Computed values

Task: estimate the DFT (PBEsol) result for B₃NP₂(100) (#44) (film 7.5 angstroms in thickness).
Answer: surface energy per unit area 1.35 J m⁻²

Task: estimate the PBE+D3(BJ) result for SrCaSbI(110) (#123) (film 13.2 angstroms in thickness) (remark: doubtful: it includes the strain energy of another functional's geometry).
Answer: surface energy per unit area 0.40 J m⁻²